PBEsol run on Al2O3 (P21/c, No. 14), (001) surface, 10.1 Å thick film finished: E_surf = 1.42 J/m2; vs observed: Al2O3 (phase not stated): mean surface energy = 0.905 J/m² (polycrystal)
LDA run on CaPd4Sn2 (I4/mcm, No. 140), (101) surface, 8.7 Å thick film (remark: doubtful: it includes the strain energy of another functional's geometry) finished: E_surf = 1.45 J/m2
r²SCAN run on CaAuBi2 (I4/mmm), (100) surface, 4.7 Å film finished: E_surf = 0.43 J/m2
PET-OMat-S (machine-learned potential) run on HfNi2B2 (I4/mmm), (100) surface, 6.8 Å film finished: E_surf = 2.74 J/m2
PBEsol run on Ta3VW4 (P4/mmm), (110) surface, 9.0 Å film finished: E_surf = 3.10 J/m2
HSE06 run on CaAlAsO (P63mc, No. 186), (11-20) surface, 9.7 Å thick film finished: E_surf = 0.82 J/m2
HSE06 run on Hf3Pd5 (P4/mmm, No. 123), (110) surface, 4.8 Å thick film (remark: doubtful: it includes the strain energy of another functional's geometry) finished: E_surf = 1.61 J/m2
PBEsol run on Co2Al5 (R-3m, No. 166), (11-20) surface, 6.9 Å thick film finished: E_surf = 1.64 J/m2
r²SCAN run on half-Heusler VRuSb, (110) surface, 6.3 Å thick film finished: E_surf = 1.87 J/m2
r²SCAN run on TiVN (P3m1), (11-20) surface, 5.8 Å film (remark: doubtful) finished: E_surf = 2.88 J/m2
HSE06 run on MnAl (Pm-3m, No. 221), (110) surface, 6.2 Å thick film (remark: doubtful: it includes the strain energy of another functional's geometry) finished: E_surf = 1.15 J/m2
MS1 run on YAuSi (P-6m2, No. 187), (11-20) surface, 10.7 Å thick film (remark: doubtful: it includes the strain energy of another functional's geometry) finished: E_surf = 1.48 J/m2
BEEF-vdW run on Ir3Co (R-3m, No. 166), (11-20) surface, 6.7 Å thick film (remark: doubtful: it includes the strain energy of another functional's geometry) finished: E_surf = 2.77 J/m2
r²SCAN run on Au3In2Bi2 (C2/m, No. 12), (110) surface, 4.1 Å thick film (remark: doubtful: the cells may differ in a second way, such as a distortion that only some of them made, so their differences needn't come from the stated change) finished: E_surf = 0.58 J/m2
optB88-vdW run on GaAlSb2 (Pca21, No. 29), (110) surface, 10.6 Å thick film (remark: doubtful: it includes the strain energy of another functional's geometry) finished: E_surf = 0.89 J/m2
PBEsol run on ScSi (Pnma, No. 62), (001) surface, 7.9 Å thick film finished: E_surf = 1.97 J/m2
PBEsol run on Al4PAsSb2 (P3m1, No. 156), (11-20) surface, 4.1 Å thick film finished: E_surf = 0.54 J/m2
PET-OMAD-S (machine-learned potential) run on CaWO4 (I41/a, No. 88), (101) surface, 4.7 Å thick film finished: E_surf = 0.49 J/m2
PBEsol run on Na2ThAg2Se4 (C2/m, No. 12), (001) surface, 20.8 Å thick film finished: E_surf = 0.19 J/m2
PBEsol run on Fe5Ni7 (C2/m, No. 12), (100) surface, 5.3 Å thick film finished: E_surf = 2.76 J/m2
PBEsol run on InGa2Al2N5 (I4mm), (110) surface, 4.3 Å film finished: E_surf = 1.00 J/m2
BEEF-vdW run on MgZn4Se5 (I-4, No. 82), (100) surface, 9.0 Å thick film (remark: doubtful: it includes the strain energy of another functional's geometry) finished: E_surf = 0.69 J/m2
r²SCAN run on NbPt6Ni2 (C2/m, No. 12), (100) surface, 11.0 Å thick film finished: E_surf = 1.89 J/m2
PBEsol run on Ca4Zn3In (I4/mmm), (100) surface, 7.8 Å film finished: E_surf = 0.79 J/m2
HSE06 run on Sr2MgBi2 (Cmc21, No. 36), (110) surface, 4.7 Å thick film finished: E_surf = 0.56 J/m2
EAM (force field) run on Ti5Co4Cu (P4/mmm, No. 123), (110) surface, 4.1 Å thick film finished: E_surf = 1.70 J/m2
PBEsol run on Ir5Co4 (I4/mmm, No. 139), (100) surface, 7.8 Å thick film (remark: not the ground state) finished: E_surf = 3.12 J/m2
r²SCAN run on Fe3Ir (R-3m, No. 166), (0001) surface, 5.1 Å thick film (remark: doubtful: it includes the strain energy of another functional's geometry) finished: E_surf = 2.82 J/m2
MACE-MPA-0 (machine-learned potential) run on Ti3TaIn2C2 (P3m1), (11-20) surface, 6.2 Å film finished: E_surf = 2.00 J/m2
optB88-vdW run on TaNb2O6 (P42/mnm, No. 136), (100) surface, 9.8 Å thick film (remark: doubtful: it includes the strain energy of another functional's geometry) finished: E_surf = 1.37 J/m2
PET-MAD-S 1.6 (machine-learned potential) run on AuAlS2 (P2/c, No. 13), (010) surface, 10.6 Å thick film finished: E_surf = 0.23 J/m2
HSE06 run on Y5PdCu4 (P4/mmm, No. 123), (101) surface, 10.1 Å thick film (remark: doubtful: it includes the strain energy of another functional's geometry) finished: E_surf = 1.34 J/m2